Crystal & Space group & Case & Theory & Remark & Result & experiment \\
\hline
ZrCuSiP & P4/nmm & (100) surface, 5.3 Å film & DFT-LDA & - & WF 4.67 eV & - \\
orthorhombic silicon disulfide & - & arsenic incorporated on the sulfur sublattice, 1-in-24 replacement & HSE06@PBE & doubtful & calculated largest eigenvalue gap in the neighborhood of the Fermi level 1.618 eV & - \\
InAlAsSb & R3m & (11$\bar{2}$0) surface, 6.4 Å thick layer & DFT (PBEsol) & doubtful: the gap is so narrow that the bands may be crossed or inverted & calculated minimum direct band gap 0.228 eV & - \\
beta-silicon nitride & - & (0001) surface, 7.3 Å thick layer & DFT (PBEsol) & - & CBM depth below vacuum 4.04 eV & Si3N4 (amorphous): electron affinity = 2 eV \\
BN & P-6m2 & sheet, 2 layers & HSE03 & doubtful & ionization potential 6.52 eV & - \\
hafnium oxide & - & (100) slab, around 8 Å in thickness & HSE06@PBE & - & calculated bandgap 5.89 eV & - \\
PdRu$_3$ & Pm$\bar{3}$m & (1 1 1) surface, 8.7 Å thick layer & DFT (PBEsol) & - & density of states N(E) averaged over approximately E$_F$ ± 0.2 eV 1.523 states/eV per atom & - \\
Si3GeSn2 & Imm2 & (100) surface, 8.2 Å film, hydrogen-capped & DFT (PBE) & - & ionization potential 4.41 eV & - \\